{"formula": "H absorbed interstitially just beneath the CoSi(100) surface with Co/Si termination", "case": "1.3 H atoms/nm², most stable site 2.15 to 4.3 Å deep", "xc": "rev-vdW-DF2", "remark": "this method missed its lab check on pure metals", "energy difference ΔE with respect to H at the surface adsorption site [eV]": 1.00}
{"formula": "Mo(NMe2)4 adsorbed on bare θ-TaN(0001), ending in Ta", "case": "coverage 1.12 per nm², intact", "xc": "r²SCAN+rVV10", "remark": "the program warned about an electronic state; partly dissociated, with a bond stretched by over 18%; the surface is metastable, as it has a lower form; at best metastable, as a reacted form is lower in r2SCAN+rVV10", "adsorption-induced deformation energy of the surface [eV]": 0.67, "deformation energy of the adsorbate [eV]": 5.86, "interaction energy of the deformed adsorbate and surface [eV]": -11.14, "change in nonlocal dispersion energy on adsorption [eV]": -1.53}
{"formula": "an isolated pair of neutral N and Cl atoms", "case": "lowest electronic state found, relative to the separate atoms", "xc": "scalar-relativistic MP2", "remark": "not checked against measurements", "V(r = 0.8 Å) [eV]": 68.46, "V(r = 0.9 Å) [eV]": 36.64, "V(r = 1 Å) [eV]": 18.43, "V(r = 1.1 Å) [eV]": 8.194, "V(r = 1.2 Å) [eV]": 2.584, "V(r = 1.3 Å) [eV]": -0.377}
{"formula": "O_i defect in amorphous In-Ga oxide, cation ratio In:Ga = 1:1", "case": "at a site where it rests at charge 0 as a peroxide ion, with O bonded to Ga at 1.93 Å, and O bonded to Ga at 1.87 Å, Ga at 1.91 Å", "xc": "HSE06 (relaxed in HSE06)", "remark": "a learned potential made the glass; not checked against measurements, and a related check on crystals missed; one site in one model", "(−1/0) level's depth below the conduction band minimum [eV]": 0.84, "(−2/−1) level's depth below the conduction band minimum [eV]": 1.20, "(−2/0) level relative to the valence band maximum [eV]": 1.64, "acceptor ionization energy (−1/0) [eV]": 1.82, "(−2/−1) level relative to the valence band maximum [eV]": 1.46}
{"formula": "SiH2F2 adsorbed on Ni/Si-terminated NiSi(111)", "xc": "rev-vdW-DF2", "remark": "this method missed its lab check on binding energies", "Gibbs adsorption energy within the harmonic approximation at 200 °C and 10 Pa [eV]": 0.82, "Gibbs adsorption energy within the harmonic approximation at 300 °C and 10 Pa [eV]": 1.03, "Gibbs adsorption energy within the harmonic approximation at 400 °C and 10 Pa [eV]": 1.24}
{"formula": "+2 charge state of a peroxide created by self-trapping of holes in a-Ga-Zn-O (Ga-to-Zn ratio of 1 to 1)", "case": "charge +2, as a peroxide ion, with O bonded to Zn at 1.95 Å, Zn at 1.97 Å, and O bonded to Ga at 1.85 Å, Zn at 2.44 Å", "xc": "DFT (r2SCAN)", "remark": "a learned potential made the glass; the holes would rather be in the valence band", "length of the O-O bond [Å]": 1.491, "highest defect-mode frequency in the harmonic, fixed-host approximation [cm^-1]": 885, "mean atoms-in-molecules (AIM) charge of that oxygen [e]": -0.69}
{"formula": "GaN", "sg": "P6_3mc", "case": "Be substituting for Ga at an IDB*-type inversion domain boundary on (10-10), charge -1", "xc": "DFT (r2SCAN)", "remark": "not checked against measurements", "segregation energy at the site closest to the fault plane (negative = bound) [eV]": -0.148}
{"formula": "Cu", "sg": "Fm-3m", "case": "interstitial B, most stable site, B next to 6 Cu", "xc": "DFT (r2SCAN)", "partial charge on boron from Bader analysis [e]": -0.22, "V_Bader(B) [Å3]": 7.2}